DFT results

Crystal & Symmetry & System & Functional & Result \\
\hline
Zr3RhIr2Sn3 & #174 & - & DFT-r2SCAN & magnetization M 0.0 Bohr magnetons per atom \\
NV⁻ in strained 3C-SiC (back-site Sn, ε = (+0.5, +0.5, 0)%) & - & - & r2SCAN energies of spin-polarised determinants & energy of the singlet state above the triplet 0.16 eV \\
La2ScMg & #225 & (110)-oriented surface & DFT-PBE & work function 3.2 eV \\
beryllium-doped GaAs with a dopant concentration of 10^20 cm⁻³, annealed at 400 °C after growth at 900 °C, an anion share of 0.7 and a hydrogen partial pressure of 10^−1 bar & - & - & VASP (PBEsol) & log10 of the hole concentration in cm⁻³ 20.00; acceptor ionization energy EA 0.0202 eV; supersaturation expressed as a chemical potential difference -0.573 eV \\